| Compound | Space group | Case | Functional | Result |
|---|---|---|---|---|
| In<sub>2</sub>AuNi<sub>2</sub> | P3m1 | - | SG4 | density of states N(E) averaged over approximately E<sub>F</sub> ± 0.2 eV 0.520 states/eV per atom |
| Al<sub>2</sub>PtNi | P4/mmm | [001] axis strained uniaxially by +0.8% | HSE06 | density of states N(E) averaged over approximately E<sub>F</sub> ± 0.2 eV 0.323 states/eV per atom; Fermi velocity averaged over the Fermi surface 8.500 10⁵ m/s; elastic strain energy 0.388 meV per atom; uniaxial stress (tension positive) 0.903 GPa |
| RuSi | Pnma | - | r2SCAN-L | density of states N(E) averaged over approximately E<sub>F</sub> ± 0.2 eV 0.714 states/eV per atom |
| CrMoWC<sub>3</sub> | P-6 | - | PBEsol | density of states N(E) averaged over approximately E<sub>F</sub> ± 0.2 eV 0.234 states/eV per atom; Voigt–Reuss–Hill shear modulus 261.8 GPa; Hill Young's modulus E<sub>H</sub> 636.8 GPa; elastic stiffness coefficient c<sub>11</sub> 655.6 GPa; elastic stiffness coefficient c<sub>12</sub> 224.2 GPa; elastic stiffness coefficient c<sub>13</sub> 181.2 GPa |